formula; space group; system; theory; result; expt.
Pb3SSe2; P-3m1; (11-20) surface, 6.5 Å film; r2SCAN meta-GGA; electron affinity 4.39 eV; -
4H-S2Sn; -; 2D sheet, 3-layer; r2SCAN+D3(BJ); ionization potential 6.98 eV; S2Sn (P-3m1): ionisation energy 6.44 eV (single crystal, 300 K, slight surface contamination, possible band bending, XPS)
Ge3PbSSeTe2; No. 6; -; rev-vdW-DF2; energy of mixing from PbGe3SSe3 and PbGe3STe3 in the Pm structure -8.203 meV/atom; -
palladium nickel silicide PdNiSi; No. 157; -; DFT (PBE); "lattice constant a 6.151 Å; lattice constant c 3.508 Å"; -